First-principles data

Formula & Symmetry & Case & observed & Theory & Remark & Result \\
\hline
monoclinic Y2GeSiO7 & #8 & (010) biaxial strain, ε_∥ = +1.5%, ε_⊥ = 0 & - & PBEsol & - & theoretical energy gap 4.15 eV \\
cubic CuGeAs & #216 & - & - & PBE & - & lowest Γ-point phonon frequency excluding acoustic modes (imaginary reported as negative) 86.36 cm^-1 \\
orthorhombic ordered Sn0.3Ge0.3Si0.4 & #44 & (100) biaxial strain, ε_∥ = +3.6%, ε_⊥ = 0 & - & PET-OMAD-S (machine-learned potential) & - & E_strain 27.20 meV/atom; mean biaxial stress (tension positive) 4.537 GPa \\
orthorhombic Sn8CuSb & #21 & - & - & r2SCAN & - & theoretical energy gap 0.00 eV \\
tetragonal ZrNb3O8 & #121 & (110)-plane biaxial strain: -0.75% & - & PBEsol & - & E_strain 0.444 meV/atom; mean biaxial stress (tension positive) -1.145 GPa \\
cubic Zn3Au & #221 & - & - & PBE & - & near-Fermi-level density of states (DOS, window half-width ≈ 0.2 eV) 0.263 states/eV per atom; average band velocity magnitude at E_F 13.07 10⁵ m/s \\
B4 zinc monoxide & - & - & band gap 3.35 eV (300 K) & PBE & - & theoretical minimum vertical band gap 0.719 eV \\
rhombohedral PdCo3Si4 & #146 & - & - & MACE-MPA-0 (machine-learned potential) & without LO-TO splitting & highest phonon wavenumber at q = 0 (without LO–TO splitting) 388 cm^-1 \\
hexagonal TiMgN2 & #194 & - & - & PBEsol & doubtful & near-Fermi-level density of states (DOS, window half-width ≈ 0.2 eV) 0.103 states/eV per atom \\
tetragonal NiAu2Fe & #123 & - & - & PBEsol & not the ground state & formation energy from the elements 0.15 eV per atom \\
monoclinic Ta3W4 & #12 & - & - & MACE-MPA-0 (machine-learned potential) & - & bulk modulus 307 GPa \\
rhombohedral ordered Cd0.5Zn0.5O & #160 & - & - & SevenNet-0 (machine-learned potential) & - & elastic constant C44 20.03 GPa; isotropic Poisson ratio (VRH) 0.389; speed of sound (longitudinal, polycrystalline) 4.863 km s⁻¹; transverse sound velocity v_t of the polycrystalline aggregate 2.074 km s⁻¹; Debye characteristic temperature from elastic data 285.4 K \\